Formula, Symmetry, Case, Theory, Remark, Result, lab value
TiCrO5, Cc, He_{i} defect, r2SCAN, -, binding energy of an extra helium atom to the host lattice -0.43 eV; volume change on inserting one He atom 10.6 Å^3; M_tot(host cell + one He atom) − M_tot(host cell) 0.00 Bohr magnetons, -
Na7EuBe8SiO4(AsO4)7, I-4, (101) surface, r2SCAN, -, γ_surf 0.73 J m⁻², -
Pt7NbB(102) surface, P4/mcc, -, r2SCAN+rVV10, perhaps lowered by a distortion, γ_surf 1.69 J m⁻², -
n = 2 Ruddlesden–Popper Ti2Sr3O7, -, -, "r2SCAN for the defects, against the other code's G0W0 band edges", -, Fermi-level limit for hole doping measured upward from the one-shot GW valence band top 1.50 eV; n-type dopability limit EC − EF (EC from one-shot GW) -1.14 eV, -
MnN, P-4m2, -, r2SCAN, -, mass density 6.01 g/cm^3; crystal binding energy relative to isolated atoms 4.05 eV per atom; electronic DOS g(EF) 0.647 per eV per atom, -
CuSrN, Pnma, -, r2SCAN, -, mass density 5.15 g/cm^3; E_compound − E_competing phases -45 meV per atom; crystal binding energy relative to isolated atoms 4.04 eV per atom, -
Mg3P2, Ia-3, -, HSE06, -, calculated Eg (direct) 2.24 eV, band gap = 1.6 eV (approximate value)
Lu3As5O12(3-2-12) surface, R3, -, r2SCAN, may be polar, γ_surf 0.76 J m⁻², -
Ti3N(10-12) surface, P6_3/mmc, -, r2SCAN, -, γ_surf 2.22 J m⁻², -
TiNb4Se10, Pm, -, r2SCAN+rVV10, the magnetic order is undecided, maximum on-site magnetic moment 0.53 Bohr magnetons; volume magnetization μ0M 0.00 T; energy change from FM to the most stable non-FM ordering -2 meV per magnetic atom, -
Li2MgGeTe4, I-42m, -, r2SCAN+rVV10, -, bulk modulus 30 GPa, -
Sn3CaO7, Cc, -, HSEsol, -, calculated Eg 2.83 eV, -